First-principles data

[r2SCAN+U] orthorhombic AgVF₇ (space group Imma): maximum atomic magnetic moment μ_max = 0.46 μ_B, magnetization = 0.00 T, min(E_non-FM) − E_FM = -73 meV per magnetic atom
[r2SCAN+D3] monoclinic GdSBr (space group P2₁/c): maximum atomic magnetic moment μ_max = 6.97 μ_B, magnetization = 0.00 T, min(E_non-FM) − E_FM = -1 meV per magnetic atom
[r2SCAN+U] NaFe2F6 (space group P312) (remark: the magnetic order is undecided): maximum atomic magnetic moment μ_max = 4.08 μ_B, magnetization = 0.90 T, min(E_non-FM) − E_FM = 0.0 meV per magnetic atom
[r2SCAN+U+rVV10] tetragonal Cs₃CoCl₅ (space group I4/mcm) (remark: the magnetic order is undecided): maximum atomic magnetic moment μ_max = 2.57 μ_B, magnetization = 0.12 T, min(E_non-FM) − E_FM = 0.0 meV per magnetic atom [experiment: ordered moment = 3.2 μB (tetragonal, for Co, neutron diffraction)]